Crystal  Case  Functional  Result
first-order saddle point along the gas-phase oxidative-addition pathway from Pt(CH3)2(CO)2 + SiH2Cl2 to Pt(SiH2Cl)(CH3)2Cl(CO)2  singlet PES  ωB97X-D3(BJ)  magnitude of the imaginary frequency 102 cm-1; total Hirshfeld charge on the first reactant's atoms 0.30 e
OsO4 + GeH4 → OsO2(GeH3O)(OH) addition transition state in the gas phase  singlet PES  ωB97X-D3(BJ)  magnitude of the imaginary frequency 894 cm-1; Os-Ge distance (additional bond between the two reactants) 3.62 Å; Os-Ge Mayer bond order (additional bond between the two reactants) 0.14; total Hirshfeld charge on the first reactant's atoms -0.09 e
transition state (TS) of the gas-phase silylation Ta(N(CH3)2)5 + Si2H6 → Ta(N(CH3)2)4(SiH3) + SiH3N(CH3)2  singlet PES  ωB97X-D3(BJ)  magnitude of the imaginary frequency 128 cm-1; Ta-Si distance (additional bond between the two reactants) 3.22 Å; Ta-Si Mayer bond order (additional bond between the two reactants) 0.14; total Hirshfeld charge on the first reactant's atoms 0.27 e
transition state of the gas-phase ligand exchange Ru(CH2CHCH2)2(cod) + SiH3N(CH3)2 → Ru(CH2CHCH2)(N(CH3)2)(cod) + SiH3CH2CHCH2  singlet path; cod: 1,5-cyclooctadiene  ωB97X-D3(BJ)  magnitude of the imaginary frequency 169 cm-1; total Hirshfeld charge on the first reactant's atoms 0.17 e
transition state of the gas-phase oxidative addition Ir(Me-amd)(CO)2 + HI → IrH(Me-amd)I(CO)2  singlet path; Me-amd: N,N'-dimethylacetamidinate  ωB97X-D3(BJ)  magnitude of the imaginary frequency 171 cm-1; total Hirshfeld charge on the first reactant's atoms 0.23 e
the transition state of the gas-phase oxidative addition Ir(Me-amd)(CO)2 + CH3OH → IrH(Me-amd)(CH3O)(CO)2  singlet path; Me-amd: N,N'-dimethylacetamidinate  ωB97X-D3(BJ)  magnitude of the imaginary frequency 1353 cm-1; total Hirshfeld charge on the first reactant's atoms 0.11 e
transition state of the gas-phase ligand exchange Ti(CH3)2Cp2 + AlCl3 → Ti(CH3)Cp2Cl + Al(CH3)Cl2  singlet PES  ωB97X-D3(BJ)  magnitude of the imaginary frequency 65 cm-1; total Hirshfeld charge on the first reactant's atoms 0.38 e
the transition state of the gas-phase protolysis Rh(EtCp)(CO)2 + HBr → RhBr(CO)2 + EtCpH  singlet path; EtCpH: 1-ethylcyclopentadiene  ωB97X-D3(BJ)  magnitude of the imaginary frequency 1079 cm-1; total Hirshfeld charge on the first reactant's atoms 0.41 e
transition state of the gas-phase reaction MoCp2 + Si(OH)(NH2)3 → MoH(OSi(NH2)3)Cp2  triplet path; second reactant: a molecular model of a silanol on nitride; surface modeled: silicon nitride  ωB97X-D3(BJ)  magnitude of the imaginary frequency 744 cm-1; Mo-N distance (additional bond between the two reactants) 2.97 Å; Mo-N Mayer bond order (additional bond between the two reactants) 0.12; total Hirshfeld charge on the first reactant's atoms 0.44 e; net spin population on the first reactant's atoms 1.80
transition state of the gas-phase abstraction Rh(Me-amd)(CO)2 + Cl → Rh(CH3NC(CH3)NCH2)(CO)2 + HCl  doublet path; Me-amd: N,N'-dimethylacetamidinate  ωB97X-D3(BJ)  magnitude of the imaginary frequency 383 cm-1; Rh-Cl distance (additional bond between the two reactants) 3.14 Å; Rh-Cl Mayer bond order (additional bond between the two reactants) 0.22; total Hirshfeld charge on the first reactant's atoms 0.41 e; net spin population on the first reactant's atoms 0.78
transition state of the gas-phase oxidative addition Rh(acac) + HBr → RhH(acac)Br  triplet path; acac: acetylacetonate  ωB97X-D3(BJ)  magnitude of the imaginary frequency 388 cm-1; total Hirshfeld charge on the first reactant's atoms -0.13 e; net spin population on the first reactant's atoms 1.95
GeCl4 + CH3CH2OH → GeCl3OCH2CH3 + HCl protolysis transition state in the gas phase  singlet PES  ωB97X-D3(BJ)  magnitude of the imaginary frequency 362 cm-1; total Hirshfeld charge on the first reactant's atoms -0.18 e
transition state of the gas-phase abstraction Cu(Me-amd) + H → Cu(CH3NC(CH2)NCH3) + H2  doublet path; Me-amd: N,N'-dimethylacetamidinate  ωB97X-D3(BJ)  magnitude of the imaginary frequency 1481 cm-1; total Hirshfeld charge on the first reactant's atoms 0.02 e; net spin population on the first reactant's atoms 0.57
the transition state in the aqueous cleavage of the Y-O bond of YCl2(H2O)-OY(OH)2(H2O) (a cluster model of Y2O3) by OH⁻  3 further explicit waters, etchant at 1 mol/L, hydrolysis; at this point: Y-O breaks  B3LYP-D4/C-PCM  magnitude of the imaginary frequency 78 cm-1